a-InGaO (In:Ga = 1:1), O atom (bonded to 2 In and 2 Ga; 3.29 Å from the defect) at interstitial H (charge +1; as a hydroxyl; nearest metals Ga at 2.5 Å, Ga at 2.7 Å, In at 2.7 Å, In at 2.7 Å and Ga at 2.8 Å); DFT-r2SCAN (remark: not checked against measurements; a learned potential made the glass; without the cell's charged background, about 0.2 eV higher per unit of positive charge; with the core hole its sign may differ); initial-state O 1s binding-energy shift (relative to its element's mean in the defect-free film) 0.13 eV; initial-state O 1s binding-energy shift (relative to the same atom without the defect) 0.30 eV
amorphous In-Ga-Zn oxide (In:Ga:Zn = 2:1:1), O atom (bonded to 1 Ga and 3 Zn; 3.52 Å from the defect) at an O vacancy holding two H (charge 0; as two H on metals; the missing O was bonded to 1 In, 1 Ga and 1 Zn; nearest metals Zn at 1.5 Å, Ga at 2.0 Å, In at 2.2 Å, Ga at 2.8 Å and Zn at 3.7 Å); DFT-r2SCAN (remark: not checked against measurements; a learned potential made the glass; with the core hole its sign may differ); initial-state O 1s binding-energy shift (relative to its element's mean in the defect-free film) 0.46 eV; initial-state O 1s binding-energy shift (relative to the same atom without the defect) -0.04 eV
In-Ga-Zn oxide (amorphous, 3:1:2 metal atomic ratio), O atom (bonded to 2 In and 1 Ga; 2.78 Å from the defect) at interstitial H (charge -1; as H on metal; nearest metals Zn at 1.8 Å, In at 1.9 Å, In at 2.8 Å, Zn at 3.1 Å and Ga at 3.3 Å); DFT-r2SCAN (remark: not checked against measurements; a learned potential made the glass; usually not the lowest form at this charge; without the cell's charged background, about 0.2 eV higher per unit of positive charge; with the core hole its sign may differ); initial-state O 1s binding-energy shift (relative to its element's mean in the defect-free film) -0.54 eV; initial-state O 1s binding-energy shift (relative to the same atom without the defect) -0.30 eV
InGaZnO4 (amorphous, quench rate = 270 K/ps), O atom (bonded to 2 In and 1 Ga; 3.98 Å from the defect) at interstitial H (charge -1; as H on metal; nearest metals In at 1.7 Å, Zn at 3.0 Å, Ga at 3.2 Å, Zn at 3.4 Å and Zn at 3.5 Å); DFT-r2SCAN (remark: not checked against measurements; a learned potential made the glass; usually not the lowest form at this charge; without the cell's charged background, about 0.2 eV higher per unit of positive charge; with the core hole its sign may differ); initial-state O 1s binding-energy shift (relative to its element's mean in the defect-free film) 0.18 eV; initial-state O 1s binding-energy shift (relative to the same atom without the defect) 0.06 eV
In-Ga-Zn oxide (amorphous, 1:3:2 metal atomic ratio), O atom (bonded to 4 Zn; 2.48 Å from the defect) at an O vacancy holding two H (charge +2; as one H on metal and a hydroxyl; the missing O was bonded to 1 In, 1 Ga and 2 Zn; nearest metals Ga at 1.7 Å, Zn at 2.1 Å, Zn at 2.3 Å, In at 2.8 Å and Ga at 3.5 Å); DFT-r2SCAN (remark: not checked against measurements; a learned potential made the glass; without the cell's charged background, about 0.2 eV higher per unit of positive charge; with the core hole its sign may differ); initial-state O 1s binding-energy shift (relative to its element's mean in the defect-free film) -0.06 eV; initial-state O 1s binding-energy shift (relative to the same atom without the defect) 0.60 eV
In-Ga-Zn oxide (amorphous, 1:4:1 metal atomic ratio), O atom (bonded to 3 Ga; 2.59 Å from the defect) at interstitial H (charge -1; as H on metal; nearest metals Ga at 1.5 Å, Zn at 1.7 Å, Ga at 2.9 Å, Ga at 3.3 Å and Ga at 3.4 Å); DFT-r2SCAN (remark: not checked against measurements; a learned potential made the glass; usually not the lowest form at this charge; without the cell's charged background, about 0.2 eV higher per unit of positive charge; with the core hole its sign may differ); initial-state O 1s binding-energy shift (relative to its element's mean in the defect-free film) 0.01 eV; initial-state O 1s binding-energy shift (relative to the same atom without the defect) -0.14 eV
amorphous form of In2O3, O atom (bonded to 4 In; 3.10 Å from the defect) at interstitial H (charge -1; as a hydroxyl; nearest metals In at 2.6 Å, In at 2.7 Å, In at 3.0 Å, In at 3.1 Å and In at 3.2 Å); DFT-r2SCAN (remark: not checked against measurements; a learned potential made the glass; it may ionize in a larger cell; metals trap two of the electrons, and in HSE06 such forms are almost never as stable as charge +1; includes a lasting rearrangement of the glass; without the cell's charged background, about 0.2 eV higher per unit of positive charge; with the core hole its sign may differ); initial-state O 1s binding-energy shift (relative to its element's mean in the defect-free film) -0.06 eV; initial-state O 1s binding-energy shift (relative to the same atom without the defect) 0.04 eV
amorphous In-Ga oxide (In:Ga = 3:1), O atom (bonded to 2 In and 1 Ga; 3.54 Å from the defect) at interstitial H (charge -1; as a hydroxyl; nearest metals Ga at 2.4 Å, Ga at 2.5 Å, In at 2.7 Å, Ga at 2.8 Å and In at 3.0 Å); DFT-r2SCAN (remark: not checked against measurements; a learned potential made the glass; it may ionize in a larger cell; metals trap two of the electrons, and in HSE06 such forms are almost never as stable as charge +1; includes a lasting rearrangement of the glass; without the cell's charged background, about 0.2 eV higher per unit of positive charge; with the core hole its sign may differ); initial-state O 1s binding-energy shift (relative to its element's mean in the defect-free film) -0.49 eV; initial-state O 1s binding-energy shift (relative to the same atom without the defect) -0.16 eV